[r2SCAN+rVV10] CdGeN2 in Pna21, (110) surface (remark: may be polar): surface energy σ = 1.9 J/m^2
[r2SCAN] cubic PbMn₇O₁₂: net magnetic moment μ = 1.4 μ_B/atom
[G₀W₀@HSE06] ordered Ga₀.₅Al₀.₅Sb in R3m: minimum direct G0W0 band gap (HSE06 starting point) = 1.25 eV, minimum direct gap minus fundamental gap (G0W0 on HSE06) = 0.00 eV
[r2SCAN+rVV10] Bi₁₄O₁₆(SO₂)(SO₄)₄(40-1) in C2 (remark: may be polar): surface energy σ = 0.7 J/m^2